Simulation summary

r²SCAN gives the hcp Ru (10-12)[1-210] symmetrical tilt grain boundary containing Ta (substituting for Ru, 5.84 solute atoms per nm²) a minimum Ta–Ru separation of 2.59 Å, a minimum Ta-Ta internuclear distance of 2.70 Å, a Q_Bader of solute Ta of 1.10 e and a Δδ_n (normal expansion, relative to clean GB) of 0.14 Å.